r2SCAN gives a Ga atom (bonded to 5 O; 3.52 Å from the defect) at an O vacancy holding one H (charge +1; as H on metal; the missing O was bonded to 3 In and 1 Ga; nearest metals In at 2.2 Å, Ga at 2.3 Å, In at 2.3 Å, In at 2.7 Å and Ga at 3.6 Å) in am-InGaZnO4 (remark: not checked against measurements; a learned potential made the glass; without the cell's charged background, about 0.2 eV higher per unit of positive charge; with the core hole its sign may differ) a Ga 1s XPS binding energy shift (initial-state approximation) referenced to the mean of all Ga sites in the defect-free film of 0.40 eV and a ΔEB(Ga 1s, initial state) with respect to the same site in the defect-free cell of -0.07 eV.